DFT results

| formula | symmetry | case | functional | atomic volume [Å^3/atom] |
|---|---|---|---|---|
| Ta2NS | Amm2, No. 38 | -1.2% uniaxial strain along [010] | DFT (PBEsol) | 13.7 |